Crystal	System	Theory	Remark	Result
Cl_O defect in amorphous InGaZnO₄	O site originally coordinated by Zn (1.91 Å) and three In (2.16, 2.16 and 2.29 Å)	DD-PBE0	a learned potential made the glass; not checked against measurements; one site in one model	O vacancy filling energy relative to ½Cl₂ (q = 0 empty, q = +1 filled, EF at the CBM, negative if exothermic) -0.94 eV; O vacancy filling energy relative to ½Cl₂ (q = +2 empty, q = +1 filled, EF at the CBM, negative if exothermic) -2.66 eV
O-site F dopant in amorphous InGaZnO (In/Ga/Zn = 1/1/2)	O site with In–O bonds of 2.04 and 2.17 Å and Zn–O bonds of 2.07 and 2.10 Å before substitution	HISS	a learned potential made the glass; not checked against measurements; one site in one model	O vacancy filling energy relative to ½F₂ (q = 0 empty, q = +1 filled, EF at the CBM, negative if exothermic) -4.15 eV
Cl_O defect in a-In-Ga-O (In/Ga = 3/1)	on the site of a host O formerly bound to In (2.15 Å), In (2.16 Å), In (2.17 Å) and In (2.21 Å)	HSE06 (relaxed in HSE06)	a learned potential made the glass; not checked against measurements; one site in one model; includes a lasting rearrangement of the glass	O vacancy filling energy relative to ½Cl₂ (q = 0 empty, q = +1 filled, EF at the CBM, negative if exothermic) -2.15 eV
Cl_O defect in a-Ga-Zn-O (Ga/Zn = 2/1)	3-fold O site, pre-defect distances 1.82/1.84 Å to Ga and 1.95 Å to Zn	HSE06 hybrid DFT	a learned potential made the glass; not checked against measurements; one site in one model	O vacancy filling energy relative to ½Cl₂ (q = 0 empty, q = +1 filled, EF at the CBM, negative if exothermic) -1.07 eV; O vacancy filling energy relative to ½Cl₂ (q = +2 empty, q = +1 filled, EF at the CBM, negative if exothermic) -2.24 eV
O-site Cl dopant in amorphous InGaZnO (In/Ga/Zn = 3/2/1)	site-averaged value	r2SCAN meta-GGA	a learned potential made the glass; not checked against measurements	O vacancy filling energy relative to ½Cl₂ (q = +2 empty, q = +1 filled, EF at the CBM, negative if exothermic) -2.03 eV
Cl on O's site in amorphous In-Zn oxide (In:Zn = 1:3)	at an O site originally bonded to Zn at 2.02 Å, In at 2.11 Å, In at 2.11 Å, In at 2.45 Å	HSE06 hybrid DFT	a learned potential made the glass; not checked against measurements; one site in one model	O vacancy filling energy relative to ½Cl₂ (q = +2 empty, q = +1 filled, EF at the CBM, negative if exothermic) -0.69 eV